## 2% compressively strained Ag(100)/MgO/MgO/NiO heterostructure
VASP (PBE+U) results
work function: 3.66 eV
ordering energy: 55.4 meV
film's stress: -5.89 N/m
work of separation: 0.343 J/m²

## Ag(100)/NiO/NiO stack strained by +2%
VASP (PBE+U) results
work function: 3.54 eV
ordering energy: 38.2 meV
work of separation: 0.451 J/m²